DFT results

trigonal F6Hg3SnTe2 in P-3m1 by r2SCAN+rVV10 -> minimum Sn–F interatomic distance 1.98 angstrom, minimum Hg–Te interatomic distance 2.66 angstrom
monoclinic Bi2La6PTe3 in C2/m by r2SCAN+rVV10 -> mean La Bader volume 24.6 Å³, mean Bi Bader volume 44.7 Å³, mean P Bader volume 35.0 Å³, mean Te Bader volume 43.8 Å³
Na6AuBr8 in I4/mmm by r2SCAN+rVV10 -> energy above the hull (EAH) 39 meV/atom, E_coh 2.94 eV per atom, mass per unit volume 4.03 g/cc, formation energy with SOC -1.434 eV per atom
orthorhombic Bi2Ge2La5 in Cmce by r2SCAN+rVV10 -> minimum La–Ge interatomic distance 3.10 angstrom, minimum La–Bi interatomic distance 3.31 angstrom